Simulation summary

r²SCAN gives hexagonal NaSrP [P-62m, No. 189] a dimensionless Fröhlich parameter α (electrons) of 1.02, a large-polaron binding energy Ep (electrons) of 33.2 meV, a Fröhlich αh of 1.34, a large-polaron binding energy Ep (holes) of 43.7 meV, an average energy of the polar LO modes of 32 meV and a high-frequency dielectric constant ε∞ used in the polaron model of 6.72.
r²SCAN gives trigonal Na2PbS2 [P-3m1, No. 164] a dimensionless Fröhlich parameter α (electrons) of 2.34, a large-polaron binding energy Ep (electrons) of 55.0 meV, a Fröhlich αh of 3.85, a large-polaron binding energy Ep (holes) of 92.1 meV, a high-frequency dielectric constant ε∞ used in the polaron model of 5.73 and a total (electronic + ionic) dielectric constant used for polaron modeling of 47.1.
r²SCAN predicts that inverse spinel Mg2SnO4 [Imma] has a dimensionless Fröhlich parameter α (electrons) of 1.41, a large-polaron binding energy Ep (electrons) of 113.6 meV, a high-frequency dielectric constant ε∞ used in the polaron model of 3.24, a total (electronic + ionic) dielectric constant used for polaron modeling of 8.1 and an average energy of the polar LO modes of 79 meV.
r²SCAN+rVV10 gives defect chalcopyrite mercury selenogallate a dimensionless Fröhlich parameter α (electrons) of 0.51, a large-polaron binding energy Ep (electrons) of 10.4 meV, a Fröhlich αh of 1.01, a large-polaron binding energy Ep (holes) of 20.3 meV, an average energy of the polar LO modes of 20 meV and a total (electronic + ionic) dielectric constant used for polaron modeling of 12.3.